Calculated properties

optB88-vdW predicts that Lu4Se3S [Pm-3m] has an electronic density of states near the Fermi level (within about 0.4 eV) of 0.474 states/eV per atom.
LAK gives a neutral Mg interstitial in Mg7Sc [Fm-3m] (64-atom cell) an electronic density of states near the Fermi level (within about 0.4 eV) of 0.623 states/eV per atom.
HSE gives MoZr2HfC4 [#160] (remark: doubtful: it includes the strain energy of another functional's geometry) a formation energy per atom of -0.75 eV/atom.
r2SCAN+SOC predicts that the (100) surface of Ga2CuPdCa [#119] (slab thickness = 4.2 Å) has a WF of 3.83 eV.